Calculated properties

According to DFT-PBEsol, Nb2SnC MAX phase (No. 194) has a mean density of states in a window of roughly ±0.2 eV centred on E_F of 0.438 states/eV per atom. According to AM05, orthorhombic Pd2Au2In3Sn (No. 25) has a mean density of states in a window of roughly ±0.2 eV centred on E_F of 0.324 states/eV per atom. At the DFT (r2SCAN) level, tetragonal LaVMnP2 (No. 119) (in the SrVMnP2 lattice) (remark: doubtful) shows a mean density of states in a window of roughly ±0.2 eV centred on E_F of 0.475 states/eV per atom, a spin polarisation in the vicinity of the Fermi level of -44.77 %, a largest local spin magnetic moment μ_spin of 3.551 μB and an orbital magnetic moment of the most magnetic element of 0.017 μB. According to DFT (LDA), rhombohedral Fe4CoGa2 (No. 166) has a mean density of states in a window of roughly ±0.2 eV centred on E_F of 0.829 states/eV per atom, a spin polarisation in the vicinity of the Fermi level of 18.78 % and a largest local spin magnetic moment μ_spin of 2.020 μB. At the SCAN+rVV10 level, tetragonal Tl2Sc2As2O (No. 139) (in the K2Sc2As2O lattice) shows a mean density of states in a window of roughly ±0.2 eV centred on E_F of 0.130 states/eV per atom. At the TM level, orthorhombic MoCr2C (No. 63) (uniaxial [100] strain of -0.75%) shows a mean density of states in a window of roughly ±0.2 eV centred on E_F of 0.733 states/eV per atom. According to DFT (r2SCAN), cubic Ir7In (No. 225) (in the Pt7In lattice) (remark: doubtful) has a mean density of states in a window of roughly ±0.2 eV centred on E_F of 0.788 states/eV per atom. According to hybrid DFT (HSE06), tetragonal Pb5Sn3 (No. 123) (remark: doubtful) has a mean density of states in a window of roughly ±0.2 eV centred on E_F of 0.369 states/eV per atom. According to MS-PBEl, PbFe2F6 (P-31m) has a mean density of states in a window of roughly ±0.2 eV centred on E_F of 0.908 states/eV per atom, a spin polarisation in the vicinity of the Fermi level of -100 % and a largest local spin magnetic moment μ_spin of 3.715 μB. At the MS-B86bl level, In2AlTe4 (I-4) shows a mean density of states in a window of roughly ±0.2 eV centred on E_F of 0.344 states/eV per atom. At the MS-PBEl level, η-Cu2In (No. 194) shows a mean density of states in a window of roughly ±0.2 eV centred on E_F of 0.168 states/eV per atom. According to vdW-DF-C09, tetragonal TiNi4Pt5 (No. 123) has a mean density of states in a window of roughly ±0.2 eV centred on E_F of 1.426 states/eV per atom, a spin polarisation in the vicinity of the Fermi level of -32.33 % and a largest local spin magnetic moment μ_spin of 0.644 μB.